Calculated properties

[WC] BaCa₄O₅ (C2/m, monoclinic) (remark: doubtful: it includes the strain energy of another functional's geometry): formation energy = -2.87 eV atom⁻¹
[DFT-PBEsol] CdBiS₂Br (C2/m, monoclinic): mean high-frequency relative permittivity = 9.090, static refractive index n(0) averaged over directions = 3.015